| Formula | Symmetry | System | Theory | Remark | Result | observed |
|---|---|---|---|---|---|---|
| silicon carbide | R3m, no. 160 | - | PET-OMAD-S (machine-learned potential) | - | energy of formation 0.46 eV per atom | SiC (β, cubic, F-43m): formation enthalpy -65.3 kJ/mol (298 K) |
| phenacite-type germanium nitride | - | -2.4% biaxial strain parallel to (0001) | PBEsol | - | strain normal to the (0001) plane 1.265 % | - |
| MgO | P63mc | - | r²SCAN | - | mean electron mass 0.36 electron masses | - |
| LaYSc2O6 | R32, no. 155 | - | PBEsol | - | calculated smallest direct gap 3.896 eV | - |
| TiSiC2 | P6_3mc, no. 186 | - | PBE | - | mean electron mass 0.37 electron masses | - |
| SnGeSi | Imm2, no. 44 | - | SCAN | - | density of states within about 0.2 eV of the Fermi level 0.053 states/eV per atom | - |
| Li2SrSnS4 | I-42m | - | PBE+D3(BJ) | - | hole mass (harmonic mean over directions) 0.756 m_e | - |
| ordered Hf0.5Ti0.5Si | Pmn2_1, no. 31 | +2% uniaxial deformation along [100] | r²SCAN | - | density of states within about 0.2 eV of the Fermi level 0.237 states/eV per atom | - |
| HfVO4 | R-3m, no. 166 | - | PBEsol | - | energy of formation -2.81 eV per atom | - |
| BiAsSe2Te | - | isolated sheet | PBE | - | ionization potential 5.62 eV | - |
| TiBiO3 | Pm-3m, no. 221 | - | r²SCAN | - | energy of formation -2.12 eV per atom | - |
| ordered Hf0.5Zr0.25Ti0.25O2 | I-42m, no. 121 | -1% uniaxial deformation along [110] | r²SCAN | - | hole mass (harmonic mean over directions) 1.670 m_e; energy relative to the unstrained cell -0.293 meV/atom; uniaxial stress, positive in tension 0.668 GPa | - |
| NiMo | P-6m2, no. 187 | - | SevenNet-0 (machine-learned potential) | - | volume 13.4 Å³ per atom | - |
| Fe4BiP | P4mm, no. 99 | - | SCAN | - | density of states within about 0.4 eV of the Fermi level 0.663 states/eV per atom; largest spin moment on one atom 2.744 μB | - |
| GaGe | P6_3/mmc, no. 194 | - | r²SCAN | - | energy of formation 0.24 eV per atom | - |
| K2VTa6O18 | C2/m, no. 12 | - | r²SCAN | - | largest spin moment on one atom 0.950 μB | - |
| AgSn2 | Fm-3m, no. 225 | - | PBEsol | without LO-TO splitting | top optical phonon 120 cm⁻¹ | - |
| YScAlN3 | Imm2 | +1.2% uniaxial strain along [001] | PBEsol | - | volume 11.5 Å³ per atom | - |
| Ge6SiC3 | R3m, no. 160 | - | PET-OMAD-S (machine-learned potential) | doubtful: it includes the strain energy of another functional's geometry | energy of formation 0.37 eV per atom | - |
| Cs2FI | R-3m, no. 166 | pressurized to 4.5 GPa | PBE | - | lowest optical phonon at the zone centre (negative if imaginary) 61.67 cm⁻¹; mean electronic relative permittivity 3.126 | - |
| MnCr2Se2O10 | C2/m, no. 12 | - | r²SCAN | - | largest spin moment on one atom 4.570 μB | - |
| CrPC | R-3m, no. 166 | - | LDA | doubtful: it includes the strain energy of another functional's geometry | energy of formation 0.42 eV per atom | - |
| ordered Sn0.3Si0.7 | R3m, no. 160 | -1.6% biaxial strain parallel to (0001) | PBEsol | - | volume 23.5 Å³ per atom | - |
| antifluorite rubidium sulfide | - | - | r2SCAN+D3(BJ) | - | calculated smallest direct gap 2.804 eV | - |